DFT (LDA) run on RhCu4Ag4 (I4/mmm, #139) (remark: doubtful: it includes the strain energy of another functional's geometry) finished: ΔH_mix relative to RhCu8 (I4/mmm) and RhAg8 (I4/mmm) = 92.85 meV atom⁻¹